First-principles data

With r²SCAN, we obtain for CuAuY2 in Amm2 a room-temperature resistivity of 35 μΩ cm.
With GGA-PBEsol, we obtain for PdCuSc2 in Fm-3m (with the lattice vectors of Sc2PtPd) a room-temperature resistivity of 18 μΩ cm.
Calculations on PdAuY2 in Fm-3m with r²SCAN yield a room-temperature resistivity of 22 μΩ cm.
Calculations on Ta3W2 in I4/mmm (on the lattice of Ta3Nb2) with GGA-PBEsol yield a room-temperature resistivity of 11 μΩ cm. In the lab, unstrained Ta0.6W0.4 (alloy, Im-3m) shows a resistivity of 31 μΩ cm (polycrystal, powder metallurgy, read from smoothed curve).